Calculated properties

* an O vacancy with added 2 H near the interface of amorphous Al2O3 on bixbyite In2O3(001), 2.4 Å into the bixbyite In2O3 from interface 1: r2SCAN meta-GGA (remark: one site in one model; one charge is only metastable; the same calculation in HSE06 missed its lab check) ε(+2/0) relative to the valence band maximum of bixbyite In2O3 2.55 eV